monoclinic ZrO2 (space group P21/c), S on O's site, on the O site with 3 Zr neighbours at a mean 2.09 Å, net spin 0 μB at charge +2 and 1 μB at charge +1 by DFT (r2SCAN) (remark: it has rearranged away from the named sites; one charge is never the lowest (negative U); the carrier changes its orbital on the way; from an extrapolated curve; such barriers missed their lab check, and real ones can be far lower) -> classical e⁻ capture barrier (CCD curve crossing, q_initial = +2) 0.01 eV
beta-Si3N4 (space group P6_3/m, no. 176), N vacancy defect, on the N site with 3 Si neighbours at a mean 1.74 Å, net spin 1 μB at charge -2 and 0 μB at charge -3 by HISS (remark: a lower electronic state was found; such barriers missed their lab check, and real ones can be far lower) -> classical e⁻ capture barrier (CCD curve crossing, q_initial = -2) 0.06 eV, Marcus electron-capture barrier, q = -2 0.07 eV
4H-SiC (space group P63mc), interstitial Mo, net spin 1 μB at charge +1 and 0 μB at charge 0 by DD-r2SCAN (remark: from an extrapolated curve; such barriers missed their lab check, and real ones can be far lower) -> classical activation energy for hole capture at charge 0, from the CC diagram 1.79 eV
β-Ga2O3, Pt incorporated on the Ga sublattice, on the Ga site with 6 O neighbours at a mean 2.00 Å, net spin 0 μB at charge +1 and 1 μB at charge 0 by DD-r2SCAN (remark: the host also self-traps holes; such barriers missed their lab check, and real ones can be far lower) -> classical activation energy for hole capture at charge 0, from the CC diagram 1.05 eV, E_b (Marcus), hole capture, q = 0 0.92 eV
GaN, Ca incorporated on the Ga sublattice, net spin 1 μB at charge 0 and 0 μB at charge -1 by HISS (remark: such barriers missed their lab check, and real ones can be far lower) -> classical e⁻ capture barrier (CCD curve crossing, q_initial = 0) 2.01 eV, Marcus electron-capture barrier, q = 0 2.13 eV, E_b (Marcus), hole capture, q = -1 0.01 eV
Si, substitutional Ta impurity, net spin 1 μB at charge 0 and 2 μB at charge -1 by hybrid DFT (HSE06) (remark: such barriers missed their lab check, and real ones can be far lower) -> classical e⁻ capture barrier (CCD curve crossing, q_initial = 0) 0.79 eV, Marcus electron-capture barrier, q = 0 0.76 eV
monoclinic HfO2 (space group P21/c), Ag on Hf's site, net spin 1 μB at charge -2 and 0 μB at charge -3 by DD-r2SCAN (remark: such barriers missed their lab check, and real ones can be far lower) -> classical e⁻ capture barrier (CCD curve crossing, q_initial = -2) 0.85 eV, Marcus electron-capture barrier, q = -2 0.77 eV
alpha-quartz SiO2, As–H complex (As(Si)–H(i)), net spin 0 μB at charge +2 and 1 μB at charge +1 by HISS (remark: it has rearranged away from the named sites; one charge is never the lowest (negative U); the pair isn't bound at some charges; one vibration describes it poorly; such barriers missed their lab check, and real ones can be far lower) -> classical e⁻ capture barrier (CCD curve crossing, q_initial = +2) 1.89 eV, Marcus electron-capture barrier, q = +2 0.18 eV, classical activation energy for hole capture at charge +1, from the CC diagram 0.00 eV, E_b (Marcus), hole capture, q = +1 0.00 eV
monoclinic ZnGaInO4 (space group P2/m, no. 10), N incorporated on the O sublattice, with its cations ordered, on the O site with 2 Ga + 2 Zn neighbours at a mean 1.99 Å, net spin 1 μB at charge +2 and 2 μB at charge +1, in a metastable form at charge +1 by DFT (r2SCAN) (remark: one charge is never the lowest (negative U); a lower electronic state was found; one charge would lose its carrier to a band; such barriers missed their lab check, and real ones can be far lower) -> classical activation energy for hole capture at charge +1, from the CC diagram 0.35 eV
α-Al2O3 (space group R-3c), Rh on Al's site, net spin 1 μB at charge -3 and 0 μB at charge -4 by hybrid DFT (HSE06) (remark: one charge is never the lowest (negative U); an unsure charge correction; such barriers missed their lab check, and real ones can be far lower) -> classical e⁻ capture barrier (CCD curve crossing, q_initial = -3) 0.18 eV, Marcus electron-capture barrier, q = -3 0.14 eV
diamond (C), substitutional Fe impurity, net spin 1 μB at charge +1 and 0 μB at charge 0 by hybrid DFT (HSE06) (remark: such barriers missed their lab check, and real ones can be far lower) -> classical activation energy for hole capture at charge 0, from the CC diagram 0.46 eV, E_b (Marcus), hole capture, q = 0 0.38 eV
monoclinic ZrHfO4 (space group Pc, no. 7), Mg incorporated on the Hf sublattice, net spin 1 μB at charge +1 and 0 μB at charge 0, in a metastable form at charge 0 by DD-r2SCAN (remark: the same atoms are lower as another defect; the host also self-traps holes; from an extrapolated curve; such barriers missed their lab check, and real ones can be far lower) -> classical activation energy for hole capture at charge 0, from the CC diagram 0.01 eV, E_b (Marcus), hole capture, q = 0 0.01 eV
AlN, C incorporated on the N sublattice, net spin 0 μB at charge +3 and 1 μB at charge +2 by hybrid DFT (HSE06) (remark: one charge is never the lowest (negative U); the spin is unsure; such barriers missed their lab check, and real ones can be far lower) -> classical activation energy for hole capture at charge +2, from the CC diagram 0.15 eV, E_b (Marcus), hole capture, q = +2 0.14 eV
Ge, substitutional Ta impurity, net spin 1 μB at charge 0 and 2 μB at charge -1 by DD-r2SCAN (remark: from an extrapolated curve; such barriers missed their lab check, and real ones can be far lower) -> classical activation energy for hole capture at charge -1, from the CC diagram 0.40 eV
ZnO, N incorporated on the O sublattice, net spin 1 μB at charge 0 and 0 μB at charge -1 by hybrid DFT (HSE06) (remark: this level is far from its measurements; from an extrapolated curve; such barriers missed their lab check, and real ones can be far lower) -> classical activation energy for hole capture at charge -1, from the CC diagram 0.22 eV